Calculated properties

Task: estimate the PBE0-D3(BJ)//ωB97X-D3(BJ) result for the gas-phase reaction between Zn(C₂H₅)₂ and CH₃ yielding Zn(CH₃CH)(C₂H₅) and CH₄ by abstraction.
Answer: ΔH_rxn at 298 K -42.9 kJ/mol